HSE06 on r2SCAN geometries predicts that an O atom (bonded to 2 Ga and 1 Zn; 2.48 Å from the defect) at interstitial H (charge -1; as H on metal; nearest metals Zn at 1.6 Å, Ga at 1.8 Å, Zn at 2.4 Å, Ga at 3.0 Å and Zn at 3.1 Å) in amorphous GaZnO_x (Ga/Zn = 1/1) (remark: such values missed their lab check; a learned potential made the glass; usually not the lowest form at this charge) has a ¹⁷O NMR quadrupolar coupling parameter C_Q of 4.73 MHz.
r2SCAN predicts that an O atom (bonded to 1 In, 1 Ga and 2 Zn; 2.46 Å from the defect) at an O vacancy with one H 2.6 Å away (charge -1; as H on metal; the missing O was bonded to 3 In and 1 Zn; the metals nearest to the vacant site are In at 1.8 Å, Zn at 2.3 Å, In at 2.3 Å, In at 2.6 Å and Zn at 2.8 Å) in amorphous oxide with a metal composition of In:Ga:Zn = 2:1:3 (remark: such values missed their lab check; a learned potential made the glass; it may ionize in a larger cell; metals trap two of the electrons, and in HSE06 such forms are almost never as stable as charge +1) has a ¹⁷O NMR quadrupolar coupling parameter C_Q of 3.03 MHz and an electric-field-gradient (EFG) asymmetry η of 0.55.
r2SCAN predicts that an O atom (bonded to 2 In and 1 Ga; to 1 In and 2 Ga without the defect; 2.75 Å from the defect) at an O vacancy holding one H (charge -1; as H on metal; the missing O was bonded to 2 In and 2 Ga; nearest metals Ga at 1.8 Å, In at 2.3 Å, In at 2.6 Å, Ga at 3.4 Å and Ga at 3.5 Å) in amorphous InGaO_x (In/Ga = 3/1) (remark: such values missed their lab check; a learned potential made the glass; the structure isn't a minimum in HSE06; it may ionize in a larger cell; metals trap two of the electrons, and in HSE06 such forms are almost never as stable as charge +1; includes a lasting rearrangement of the glass) has a ¹⁷O NMR quadrupolar coupling parameter C_Q of 5.64 MHz and an electric-field-gradient (EFG) asymmetry η of 0.86.
HSE06 on r2SCAN geometries gives an O atom (bonded to 1 In and 3 Zn; 2.92 Å from the defect) at an O vacancy with one H 4.3 Å away (charge -1; as H on metal; the missing O was bonded to 2 In and 2 Zn; the metals nearest to the vacant site are In at 1.7 Å, Zn at 1.9 Å, Zn at 2.0 Å, Zn at 2.6 Å and Zn at 3.3 Å) in amorphous oxide with a metal composition of In:Ga:Zn = 1:1:2 (remark: such values missed their lab check; a learned potential made the glass; it may ionize in a larger cell; metals trap two of the electrons, and in HSE06 such forms are almost never as stable as charge +1; includes a lasting rearrangement of the glass) a ¹⁷O NMR quadrupolar coupling parameter C_Q of 1.27 MHz.
r2SCAN predicts that an O atom (bonded to 2 In, 1 Ga and 1 Zn; 2.54 Å from the defect) at an O vacancy (charge +2; the missing O was bonded to 2 In and 2 Zn; nearest metals In at 2.3 Å, In at 2.5 Å, Zn at 2.5 Å, Zn at 2.7 Å and Zn at 2.8 Å) in amorphous oxide with a metal composition of In:Ga:Zn = 5:1:3 (remark: such values missed their lab check; a learned potential made the glass; includes a lasting rearrangement of the glass) has a ¹⁷O NMR quadrupolar coupling parameter C_Q of 1.15 MHz and an electric-field-gradient (EFG) asymmetry η of 0.67.
LAK on r2SCAN geometries gives an O atom (bonded to 3 Ga; 2.84 Å from the defect) at interstitial H (charge -1; as H on metal; nearest metals Ga at 1.5 Å, Ga at 2.7 Å, Ga at 2.9 Å, In at 3.2 Å and Ga at 3.3 Å) in amorphous In-Ga oxide (In:Ga = 1:5) (remark: such values missed their lab check; a learned potential made the glass; usually not the lowest form at this charge; includes a lasting rearrangement of the glass) a ¹⁷O NMR quadrupolar coupling parameter C_Q of 4.72 MHz.
r2SCAN gives an O atom (bonded to 2 In and 1 Zn; 3.71 Å from the defect) at an O vacancy holding one H (charge -1; as H on metal; the missing O was bonded to 1 In and 3 Zn; nearest metals Zn at 1.9 Å, Zn at 2.1 Å, In at 2.3 Å, Zn at 2.4 Å and Zn at 2.8 Å) in amorphous InZnO_x (In/Zn = 1/2) (remark: such values missed their lab check; a learned potential made the glass; it may ionize in a larger cell; metals trap two of the electrons, and in HSE06 such forms are almost never as stable as charge +1) a ¹⁷O NMR quadrupolar coupling parameter C_Q of 3.55 MHz and an electric-field-gradient (EFG) asymmetry η of 0.47.
r2SCAN predicts that an O atom (bonded to 2 In and 1 Ga; 3.96 Å from the defect) at two interstitial H from a split H2 (charge 0; as one H on metal and a hydroxyl; the metals nearest to either H are In at 1.8 Å, Ga at 2.6 Å, In at 2.7 Å, In at 2.7 Å and In at 2.8 Å) in amorphous InGaO_x (In/Ga = 2/1) (remark: such values missed their lab check; a learned potential made the glass) has a ¹⁷O NMR quadrupolar coupling parameter C_Q of 6.02 MHz and an electric-field-gradient (EFG) asymmetry η of 0.41.
HSE06 on r2SCAN geometries predicts that an O atom (bonded to 2 In and 1 Ga; 3.95 Å from the defect) at an O vacancy holding two H (charge +2; as one H on metal and a hydroxyl; the missing O was bonded to 1 In, 1 Ga and 1 Zn; nearest metals Ga at 1.7 Å, In at 2.3 Å, Zn at 2.4 Å, In at 3.3 Å and Zn at 3.4 Å) in amorphous In-Ga-Zn oxide (In:Ga:Zn = 2:1:2) (remark: such values missed their lab check; a learned potential made the glass) has a ¹⁷O NMR quadrupolar coupling parameter C_Q of 5.75 MHz.
r2SCAN gives an O atom (bonded to 1 In, 1 Ga and 2 Zn; 3.35 Å from the defect) at interstitial H (charge -1; as a hydroxyl; nearest metals Zn at 2.4 Å, Ga at 2.4 Å, Ga at 2.5 Å, Ga at 2.7 Å and In at 2.9 Å) in amorphous oxide with a metal composition of In:Ga:Zn = 3:2:1 (remark: such values missed their lab check; a learned potential made the glass; metals trap two of the electrons, and in HSE06 such forms are almost never as stable as charge +1; includes a lasting rearrangement of the glass) a ¹⁷O NMR quadrupolar coupling parameter C_Q of 2.90 MHz and an electric-field-gradient (EFG) asymmetry η of 0.58.
r2SCAN predicts that an O atom (bonded to 3 Ga; to 2 Ga without the defect; 3.96 Å from the defect) at interstitial H (charge -1; as a hydroxyl; nearest metals Ga at 2.2 Å, Zn at 2.5 Å, Ga at 2.5 Å, Ga at 2.7 Å and Ga at 3.1 Å) in amorphous Ga-Zn oxide (Ga:Zn = 5:1) (remark: such values missed their lab check; a learned potential made the glass; metals trap two of the electrons; includes a lasting rearrangement of the glass) has a ¹⁷O NMR quadrupolar coupling parameter C_Q of 5.22 MHz and an electric-field-gradient (EFG) asymmetry η of 0.45.
HSE06 on r2SCAN geometries gives an O atom (bonded to 3 Ga; 2.20 Å from the defect) at an O vacancy holding two H (charge +2; as one H on metal and a hydroxyl; the missing O was bonded to 2 Ga and 1 Zn; nearest metals Zn at 1.7 Å, Ga at 1.8 Å, Ga at 3.1 Å, Ga at 3.3 Å and Ga at 3.3 Å) in amorphous GaZnO_x (Ga/Zn = 2/1) (remark: such values missed their lab check; a learned potential made the glass; includes a lasting rearrangement of the glass) a ¹⁷O NMR quadrupolar coupling parameter C_Q of 5.28 MHz.